First-principles data

| compound | space group | system | measured | functional | result |
|---|---|---|---|---|---|
| ordered Si0.5Ge0.5 | #166 | S atom occupying a Ge lattice site (SGe) (next to 3 Ge and 1 Si), 1 out of 16 | - | PBEsol | unit-cell edge length a 3.938 Å; c-axis lattice parameter 38.23 Å; avg. dopant–NN distance (4 neighbors) 2.487 Å; per-atom volume change ΔV/V0 -0.315 % |
| V2N | I41/amd | - | V2N (P-31m): density = 5.99 g/cm³ (specific gravity) | PBEsol | unit-cell edge length a 3.966 Å; c-axis lattice parameter 7.950 Å; density ρ 6.156 g/cc; average nearest-neighbour interatomic distance 1.928 Å; shortest interatomic distance d_min 1.928 Å |
| PbAg2O2 | #15 | Zn atom occupying an Ag lattice site (ZnAg) (6-fold site), with 12.5% zinc | - | PBE | unit-cell edge length a 8.755 Å; length of lattice vector b 9.178 Å; c-axis lattice parameter 6.245 Å; avg. dopant–NN distance (2 neighbors) 1.882 Å; per-atom volume change ΔV/V0 -0.449 % |
| ordered Ga0.5Al1.5O3 | #146 | Ge atom occupying an Al lattice site (GeAl) (site 2 of 3), 1 out of 12 | - | PBEsol | unit-cell edge length a 4.870 Å; c-axis lattice parameter 13.18 Å; avg. dopant–NN distance (6 neighbors) 2.050 Å; per-atom volume change ΔV/V0 1.975 % |
| ordered Ge0.0625Si0.9375 | #8 | - | - | r2SCAN | unit-cell edge length a 17.63 Å; length of lattice vector b 3.860 Å; c-axis lattice parameter 12.72 Å |
| PtIrGe2 | #31 | - | - | r2SCAN | unit-cell edge length a 3.682 Å; length of lattice vector b 5.552 Å; c-axis lattice parameter 6.235 Å; density ρ 13.88 g/cc; average nearest-neighbour interatomic distance 2.473 Å; shortest interatomic distance d_min 2.459 Å |
| PtSb | - | (10-10) film, about 11 Å thick | - | PBE | unit-cell edge length a 4.227 Å; length of lattice vector b 5.537 Å; average nearest-neighbour interatomic distance 2.747 Å; distance between the outermost atomic planes 9.387 Å |
| ordered W0.5Mo0.5O3 | #129 | vanadium atom occupying a W lattice site, 1 out of 4 | - | PBEsol | unit-cell edge length a 5.277 Å; c-axis lattice parameter 7.965 Å; avg. dopant–NN distance (5 neighbors) 1.837 Å; per-atom volume change ΔV/V0 -0.596 % |